dissociation of adsorbed SiBr3Cl into adsorbed SiBr3 and Cl on Mo/Si-terminated tetragonal MoSi2(110) by rev-vdW-DF2 (remark: the barrier may be too low, as DFT didn't follow the whole path) -> breaking Cl-Si bond distance at the TS 3.82 angstrom, absolute value of the transition-state imaginary frequency, frozen slab 8 1/cm, total net Bader charge of the adsorbed species in the TS geometry -1.01 e, E_ZPE(TS) − E_ZPE(IS) -0.01 eV
the reaction SiCl4* → SiCl3* + Cl* on Co/Si-terminated CoSi(100) precovered with 1.9 (Cp) per nm², 1.56 nm² cell by rev-vdW-DF2 (remark: DFT didn't follow the whole path) -> breaking Cl-Si bond distance at the TS 2.17 angstrom, absolute value of the transition-state imaginary frequency, frozen slab 126 1/cm, total net Bader charge of the adsorbed species in the TS geometry -0.23 e, E_ZPE(TS) − E_ZPE(IS) -0.03 eV